First-principles data

PET-OMat-S (machine-learned potential) run on intermetallic ZrMoMn₂Ru₄ (space group R3̄m) finished: Hill shear modulus = 71.95 GPa, Young's modulus (Voigt–Reuss–Hill average) = 193.6 GPa, elastic constant C11 = 329.3 GPa, elastic constant C12 = 159.7 GPa, elastic constant C13 = 141.7 GPa, elastic constant C33 = 337.6 GPa